{"formula": "Ir/o-ZrO2/Ir stack in short circuit ((001)-oriented Pca2_1 film, (110)-oriented metal)", "case": "8 cation planes thick, fcc Ir strained to fit the film, abrupt single-domain model, polarization counted from cubic fluorite, polarized from bottom to top, with one O moved from the film's outermost layer into the electrode at the top interface, one per 80 Å², neutral cell, planes counted from the interface that the polarization points away from", "xc": "r²SCAN+rVV10", "remark": "not checked against measurements; an electrode reconstructed; the defect may be spread over several sites", "cation–anion polar displacement along the film normal in cation plane 2 [Å]": 0.31, "cation–anion polar displacement along the film normal in cation plane 3 [Å]": 0.32, "cation–anion polar displacement along the film normal in cation plane 4 [Å]": 0.32, "cation–anion polar displacement along the film normal in cation plane 5 [Å]": 0.32, "cation–anion polar displacement along the film normal in cation plane 6 [Å]": 0.33, "cation–anion polar displacement along the film normal in cation plane 7 [Å]": 0.34}